Computed values

r²SCAN run on chalcopyrite LiInTe2 [I-42d] finished: density = 4.69 g/cm³, energy above competing phases = -39 meV/atom, cohesive energy = 2.91 eV/atom [measured: density = 4.87 g/cm³ (tetragonal)]
r2SCAN+rVV10 run on monoclinic Mg2Zn3SeS4(010) surface [Cm] finished: surface energy = 0.7 J/m²
r2SCANh run on tetragonal BaV4O9 [P4/n] finished: largest atomic moment = 0.70 μB, magnetisation = 0.00 T, lead of parallel spins over the best other order = -3 meV per magnetic atom
DD-r2SCANH with spin-orbit coupling run on MgCd2ZnTe4 [I-4] finished: theoretical band gap = 2.2 eV
r2SCAN+rVV10 run on orthorhombic Sr3AlAs3 [Cmce] finished: shear modulus = 27 GPa, Young's modulus = 68 GPa
Eliashberg theory (on r2SCAN's linear response, with PBEsol's spin-orbit correction) run on Ta2GaC MAX phase finished: Sommerfeld coefficient γ in r2SCAN, with any correction for spin-orbit coupling = 5.76 mJ/(mol K²), superconducting temperature by anisotropic Eliashberg theory in r2SCAN, with any correction for spin-orbit coupling = 1.1 K, electron-phonon coupling λ = 0.47, superconducting temperature by isotropic Eliashberg theory in r2SCAN, with any correction for spin-orbit coupling = 1.0 K, London penetration depth without defects in r2SCAN, with any correction for spin-orbit coupling = 49 nm, coherence length without defects in r2SCAN, with any correction for spin-orbit coupling = 495 nm
TASK run on rock-salt SrO [Fm-3m] finished: theoretical excess of the least direct gap over the band gap in TASK = 0.08 eV
DD-r2SCANH with spin-orbit coupling run on cubic SrSc2O4 [Fd-3m] finished: theoretical band gap = 6.5 eV
r2SCAN+rVV10 run on rhombohedral MgB [R-3m] finished: theoretical band gap = 0.0 eV
r2SCAN+rVV10 run on monoclinic Ag2In2Te3Se [C2] finished: density = 5.90 g/cm³, energy above competing phases = 6 meV/atom, cohesive energy = 3.09 eV/atom
HSE run on cubic CaY2O4 [Fd-3m] finished: theoretical band gap = 5.8 eV
r²SCAN run on Ta2Al4C5 [R-3m] finished: spin polarisation of the current, negative for the minority spin = 0.00 %, lowest plasma frequency of any direction = 0.99 eV, highest plasma frequency of any direction = 3.52 eV, resistivity times mean free path = 33.0 10⁻¹⁶ Ω m², resistivity times mean free path, along the best axis = 23.3 10⁻¹⁶ Ω m², resistivity times mean free path, along the worst axis = 197.1 10⁻¹⁶ Ω m²